clean NiO(100), etch step *OH + *OH → *O + H2O(g) (H2O forming from OH and a neighbouring OH; once the site has reacted with 2 HBr), simulation cell with a 1.38 nm² cross-section parallel to the surface; r²SCAN+rVV10 (remark: not checked against measurements; includes a rearrangement after desorption; no Hubbard U; other bonds change too); energy to desorb the gaseous product: -0.10 eV